| compound | case | theory | remark | shift of the electron barrier (positive if the effective work function rises) [eV] |
|---|---|---|---|---|
| La_Hf in a stack of (001)-oriented m-HfO$_{2}$ between (001)-oriented Ti$_{3}$AlC electrodes | 2.8 Å from the electrode's outer plane at interface 1, at a site bonded to 6 O, 7.5×10¹³ per cm² | LAK | one site in one model; only its sign was checked against measurements | 0.15 |